Computed values

In experiments on unstrained CdP2 (phase not stated), the band gap is 1.93 eV (approximate). With M05-2X, we obtain for cadmium diphosphide (CdP2) (space group Pna2_1) (+1.2% biaxial strain in the (001) plane) a calculated E_gap of 3.98 eV. Measurements on unstrained TiO2 (anatase, I41/amd) find a band gap of 3.28 eV (commercial powder, 9 m2/g). Calculations on anatase (titania) (+0.8% biaxial strain in the (001) plane) with HSE06 yield a calculated E_gap of 3.48 eV. Calculations on Ag2LiMg4 (space group R-3m) (on the lattice of Mg4PdAg2) with rev-vdW-DF2 yield a calculated E_gap of 0.00 eV. Calculations on YRuIr (space group Imma) (+3% biaxial strain in the (001) plane, other dimensions held) with PBEsol yield a calculated E_gap of 0.00 eV. In the lab, unstrained MgSiO3 (enstatite, Pbca) shows a band gap of 8.8 eV (300 K, normal-incidence specular reflectance). Calculations on akimotoite (magnesium metasilicate) (+2.25% shear strain between [11-20] and [0001]) with HSE06 yield a calculated E_gap of 8.16 eV. With HSE06, we obtain for Al2HfRu (space group F-43m) a calculated E_gap of 0.53 eV. Calculations on Ge2Pb3Si3 (space group Pmm2) with PBEsol yield a calculated E_gap of 0.00 eV. Experimentally, unstrained LiNbO3 (R3c) has an optical gap of 3.78 eV. Calculations on ilmenite-type LN (+3% shear strain between [1-100] and [11-20]) with r2SCAN yield a calculated E_gap of 4.32 eV. Calculations on Al6CuTa (space group P4/mmm) (on the lattice of TiTaAl6) with vdW-DF-cx yield a calculated E_gap of 0.00 eV. Calculations on Pb6Te7Zn (space group I4/mmm) with HISS+SOC yield a calculated E_gap of 0.40 eV. Calculations on CdPb2Se5Zn2 (space group R3m) with LDA yield a calculated E_gap of 0.74 eV. Calculations on Hg2Mg2Se3Te (space group R3m) (+2% biaxial strain in the (11-20) plane, other dimensions held) with r2SCANh yield a calculated E_gap of 0.76 eV. With HSE06, we obtain for C2GeSi5 (space group Pmm2) (remark: doubtful) a calculated E_gap of 0.21 eV. With rSCAN, we obtain for LiTiRhPb (space group F-43m) a calculated E_gap of 1.16 eV. With HSE06, we obtain for AuNb2 (space group P-1) a calculated E_gap of 0.00 eV. Calculations on Cd3Pt4Zn (space group I4/mmm) with PBEsol yield a calculated E_gap of 0.00 eV. Calculations on diamond-cubic Ge (space group Fd-3m) with HSE06 yield a calculated E_gap of 0.76 eV. With LAK, we obtain for L12 Ag3In a calculated E_gap of 0.00 eV. In experiments on CuI (F-43m), the band gap is 3.06 eV (sphalerite, 298 K). With QSGW, we obtain for gamma-copper iodide a calculated E_gap of 3.48 eV. With HSE12s, we obtain for AlCNSi (space group P3m1) a calculated E_gap of 4.48 eV. Calculations on LaMg2Si2 (space group P4/mmm) with WC yield a calculated E_gap of 0.00 eV. Calculations on Cl6InSeTl (space group I-4) (-2.4% uniaxial strain along [001], other dimensions held) with GW (G₀W₀@r2SCAN) yield a calculated E_gap of 3.62 eV. Calculations on Sr2Fe2OSe2F2 (space group I4/mmm) (at 12 GPa) with r2SCAN yield a calculated E_gap of 0.00 eV. With SOGGA11-X, we obtain for B3Ca4LiN6 (space group Im-3m) a calculated E_gap of 5.24 eV.